Computed values

CaMgNiGa$_{2}$ in P4/mmm | PET-OMat-S (machine-learned potential) | single-crystal elastic constant C44: 9.27 GPa | Poisson's ratio (Hill): 0.305
Sr$_{4}$Bi$_{2}$O in I4mm | MACE-MPA-0 (machine-learned potential) (remark: doubtful) | single-crystal elastic constant C44: 20.77 GPa | Poisson's ratio (Hill): 0.236 | longitudinal sound velocity v$_{l}$ (polycrystalline): 3.580 km s⁻¹ | S-wave velocity of the polycrystalline material: 2.105 km s⁻¹ | θ$_{D}$ from the mean sound velocity: 218.8 K
Hf$_{4}$Fe$_{3}$Rh in P4/mmm | MACE-MPA-0 (machine-learned potential) | single-crystal elastic constant C44: 64.50 GPa | Poisson's ratio (Hill): 0.300 | longitudinal sound velocity v$_{l}$ (polycrystalline): 4.288 km s⁻¹ | S-wave velocity of the polycrystalline material: 2.293 km s⁻¹ | θ$_{D}$ from the mean sound velocity: 303.3 K
GdCoPb$_{5}$ in P4/mmm | PET-OMat-S (machine-learned potential) | single-crystal elastic constant C44: 2.17 GPa | Poisson's ratio (Hill): 0.428 | longitudinal sound velocity v$_{l}$ (polycrystalline): 2.297 km s⁻¹ | S-wave velocity of the polycrystalline material: 0.815 km s⁻¹ | θ$_{D}$ from the mean sound velocity: 91.92 K
LaFI$_{2}$ in R3m | SevenNet-0+D3(BJ) (machine-learned potential) | single-crystal elastic constant C44: 5.12 GPa | Poisson's ratio (Hill): 0.302
Nb$_{2}$Ga in I4/mmm, with the lattice vectors of Nb$_{2}$Sn | PET-MAD-S 1.6 (machine-learned potential) | single-crystal elastic constant C44: 36.53 GPa | Poisson's ratio (Hill): 0.315 | longitudinal sound velocity v$_{l}$ (polycrystalline): 4.530 km s⁻¹ | S-wave velocity of the polycrystalline material: 2.355 km s⁻¹ | θ$_{D}$ from the mean sound velocity: 292.2 K
Zr$_{5}$B$_{4}$ in R$\bar{3}$m | MACE-MPA-0 (machine-learned potential) | single-crystal elastic constant C44: 54.98 GPa | Poisson's ratio (Hill): 0.307 | longitudinal sound velocity v$_{l}$ (polycrystalline): 5.770 km s⁻¹ | S-wave velocity of the polycrystalline material: 3.048 km s⁻¹ | θ$_{D}$ from the mean sound velocity: 401.9 K
Hg$_{3}$S$_{2}$Se in P6$_{3}$mc | PET-OMat-S (machine-learned potential) | single-crystal elastic constant C44: 13.64 GPa | Poisson's ratio (Hill): 0.348 | longitudinal sound velocity v$_{l}$ (polycrystalline): 2.998 km s⁻¹ | S-wave velocity of the polycrystalline material: 1.448 km s⁻¹ | θ$_{D}$ from the mean sound velocity: 159.1 K